melt-quenched amorphous Nb-Pb-O (cation ratio Nb:Pb = 50:50) was studied in r²SCAN (remark: a learned potential made the glass), where its ε(0) equals 26.9.

Within r2SCAN with HSE06's shift, melt-quenched amorphous germanium-antimony-tellurium (34 at.% Ge, 12 at.% Sb and 54 at.% Te) (remark: a learned potential made the glass) is found to have a n (λ = 1550 nm) of 4.931.

Within r²SCAN, amorphous cobalt-hafnium-niobium-tantalum (66 at.% Co, 16 at.% Hf, 11 at.% Nb and 7 at.% Ta) (remark: a learned potential made the glass) is found to have a density ρ of 11.03 g/cc, a mean coordination number ⟨r⟩ of 12.4, a mean bond length ⟨d⟩ of 2.687 Å and an E_form of -0.0283 eV atom⁻¹.

melt-quenched amorphous Ti-doped Ta2O5 (7 cation % Ti) was studied in r²SCAN (remark: a learned potential made the glass), where its ε(0) equals 19.7.

Within r2SCAN with HSE06's shift, amorphous Hf52Zr33Y15 oxide (remark: a learned potential made the glass) is found to have a theoretical Tauc-plot optical bandgap of 5.23 eV and a n (λ = 633 nm) of 2.098.

Within a learned potential, melt-quenched amorphous Si-Mg-Ta-O (cation ratio Si:Mg:Ta = 49:42:9) is found to have a density ρ of 3.196 g/cc, a number of atoms per unit volume of 76.25 atoms/nm³ and a mean cation coordination number of 4.459.

amorphous In66Zn28Hf6 oxide was studied in r2SCAN+rVV10 (remark: a learned potential made the glass), where its density ρ equals 6.840 g/cc, its E equals 108 GPa, its mean cation coordination number equals 5.32, its mean bond length ⟨d⟩ equals 2.119 Å and its E_form equals -1.86 eV atom⁻¹.

melt-quenched amorphous Ba-doped SiO2 (14 cation % Ba) was studied in r²SCAN (remark: a learned potential made the glass), where its ε(0) equals 5.67.

Within r2SCAN+rVV10, amorphous Si57Ca43 oxynitride with 54% N (remark: a learned potential made the glass) is found to have a density ρ of 2.931 g/cc, an E of 114 GPa, a mean cation coordination number of 4.89, a mean bond length ⟨d⟩ of 2.105 Å and an E_form of -2.15 eV atom⁻¹.

Within r2SCAN+rVV10, melt-quenched amorphous germanium-antimony-tellurium-selenium (29 at.% Ge, 30 at.% Sb, 22 at.% Te and 19 at.% Se) (remark: a learned potential made the glass) is found to have a density ρ of 5.515 g/cc, an E of 29.7 GPa, a mean coordination number ⟨r⟩ of 2.95, a mean bond length ⟨d⟩ of 2.683 Å and an E_form of 0.00561 eV atom⁻¹.

Within r2SCAN+rVV10, melt-quenched amorphous Al-Hf-Ga-O (cation ratio Al:Hf:Ga = 44:31:25) (remark: a learned potential made the glass) is found to have a density ρ of 5.906 g/cc, an E of 134 GPa, a mean cation coordination number of 5.11, a mean bond length ⟨d⟩ of 1.940 Å and an E_form of -3.09 eV atom⁻¹.

Within r²SCAN, melt-quenched amorphous In-Zn-Hf-O (cation ratio In:Zn:Hf = 38:34:28) (remark: a learned potential made the glass) is found to have an ε(0) of 17.1.

Within r²SCAN, melt-quenched amorphous Ga-doped Ta2O5 (21 cation % Ga) (remark: a learned potential made the glass) is found to have an ε(0) of 16.6.

Within r2SCAN with HSE06's shift, melt-quenched amorphous Mg-doped SiO2 (17 cation % Mg) (remark: a learned potential made the glass) is found to have a theoretical Tauc-plot optical bandgap of 6.74 eV and a n (λ = 633 nm) of 1.502.

melt-quenched amorphous Hf-Ta-Al-Sc-O (cation ratio Hf:Ta:Al:Sc = 30:29:25:16) was studied in r²SCAN (remark: a learned potential made the glass), where its ε(0) equals 15.8.

melt-quenched amorphous Ta-Hf-Bi-Zr-O (cation ratio Ta:Hf:Bi:Zr = 35:30:29:6) was studied in r2SCAN with HSE06's shift (remark: a learned potential made the glass), where its theoretical Tauc-plot optical bandgap equals 4.10 eV and its n (λ = 633 nm) equals 2.240.